GGA-PBEsol run on Cr1 N3 Nb1 Ti1 (P-3m1) finished: computed band gap Eg = 0.00 eV
HSE06 run on Bi2 Pb1 Te4, ultrathin sheet, two stacked monolayers, same orientation, tellurium above deeper-lying tellurium finished: conduction band minimum below the vacuum level = 4.34 eV
rev-vdW-DF2 run on Hg2 S1 Se2 Te1 Zn2 (P3m1), 2/2 SL finished: computed band gap Eg = 0.00 eV
GGA-PBEsol run on Al2 As3 Ga1 In1 Sb1 (P21), 2/2 SL finished: mass density = 4.755 g cm⁻³, average nearest-neighbour interatomic distance = 2.506 Å, cell parameter a = 5.896 Å, cell length b = 5.886 Å, length of lattice vector c = 11.78 Å, conventional-cell β = 90.24 degrees
GGA-PBE run on Al1 Ga1 P2 (P3m1), 3/3 SL finished: mass density = 3.157 g cm⁻³, average nearest-neighbour interatomic distance = 2.381 Å, cell parameter a = 3.883 Å, length of lattice vector c = 19.17 Å, avg. distance from Al to its 4 NNs = 2.383 Å, avg. distance from Ga to its 4 NNs = 2.385 Å
GGA-PBEsol run on Co2 Ni3 Pt3 (Pmmm) finished: net magnetic moment μ = 0.86 μB/atom
SevenNet-l3i5 (machine-learned potential) run on Al1 Ga2 In1 O6 (Pm), 2/2 SL finished: formation energy from the elements = -2.00 eV/atom
MACE-MPA-0 (machine-learned potential) run on Al2 As1 B2 N2 P1 (P3m1), 2/2 SL finished: average volume per atom = 12.2 A^3/atom
GGA-PBE run on Cr1 Hf2 N4 Ti1 (P-3m1), 1/1 SL finished: D(E) averaged from about 0.4 eV below to about 0.4 eV above EF = 0.388 states/eV per atom, spin polarization around the Fermi energy = 10.35 %, largest on-site spin moment = 2.278 Bohr magnetons
r²SCAN run on Ba2 O6 Sn1 Ta1 (Fm-3m), 1/1 SL finished: D(E) averaged from about 0.4 eV below to about 0.4 eV above EF = 0.169 states/eV per atom
HSE06 run on Pt1 Se2, ultrathin sheet, bilayer, 0° twist, Se atop Se finished: E_vac − E_VBM = 5.79 eV
r²SCAN run on Mo1 Te2, ultrathin sheet, bilayer, 0° twist, Te atop Te finished: E_vac − E_VBM = 4.99 eV
PET-MAD-S 1.6 (machine-learned potential) run on HfZrCN (P3m1), 4 + 4 superlattice finished: average volume per atom = 12.3 A^3/atom
GGA-PBEsol run on As1 Mo1 P2 Sb1 W1 (Pm), 2/2 SL finished: D(E) averaged from about 0.4 eV below to about 0.4 eV above EF = 0.357 states/eV per atom
GGA-PBE run on P2 Pb1 Sn1 (P2/c), 2/2 SL finished: computed band gap Eg = 0.00 eV
LDA run on Co1 Fe3 Mn1 Ni3 (Pmm2), 2/2 SL (remark: doubtful: it includes the strain energy of another functional's geometry) finished: formation energy from the elements = 0.13 eV/atom